compound	case	method	remark	result
an isolated pair of neutral Be and Se atoms	lowest electronic state found, relative to the separate atoms	scalar-relativistic MP2	not checked against measurements	interaction potential at an internuclear distance of 0.8 Å 67.76 eV; interaction potential at an internuclear distance of 0.9 Å 44.36 eV; interaction potential at an internuclear distance of 1 Å 29.07 eV; interaction potential at an internuclear distance of 1.1 Å 18.32 eV; interaction potential at an internuclear distance of 1.2 Å 10.64 eV; interaction potential at an internuclear distance of 1.3 Å 5.301 eV
amorphous In-Ga-Zn oxide (In:Ga:Zn = 10:1:1)	O atom (bonded to 4 In; 3.59 Å from the defect) at an O vacancy (charge +2; the missing O was bonded to 3 In; nearest metals In at 2.3 Å, In at 2.3 Å, In at 2.5 Å, In at 3.1 Å and In at 3.2 Å)	DFT (r2SCAN)	such values missed their lab check; a learned potential made the glass; the sign means little, as η is near 1	¹⁷O C_Q 1.31 MHz; asymmetry η_Q of the quadrupole coupling tensor 0.90
OZn	gold on the zinc site (AuZn), charge +2, spin 1/2, about Cs symmetry, nucleus: O with 3 Zn at 1.95 to 2.06 Å and 1 Au at 2.01 Å, 3.48 Å from the atom with the most spin, mean of 2 alike	PBEsol on HSE06 geometries	-	isotropic ¹⁷O HFCC -2.18 MHz; anisotropic ¹⁷O hyperfine coupling constant b (A∥ = a + 2b) -7.49 MHz; ¹⁷O quadrupolar coupling constant C_Q -5.27 MHz; N↑ − N↓ in the atom's Voronoi cell 0.042 electrons
hexafluorobutadiene adsorbed on hydroxylated monoclinic HfO2(-111), with 2.3 terminal OH and 2.3 bridging OH per nm²	0.76 intact molecules per nm²	r²SCAN+rVV10	a bond of the surface opens	shortest F(adsorbate)-Hf(surface) bond length 2.52 Å; shortest C(adsorbate)-Hf(surface) bond length 2.37 Å; shortest C(adsorbate)-O(surface) bond length 1.34 Å; shortest O-H···F hydrogen bond length, from surface H to acceptor F 1.89 Å; largest-magnitude change in C-C bond length on adsorption (signed) 0.213 Å; largest change in C-F bond length on adsorption 0.101 Å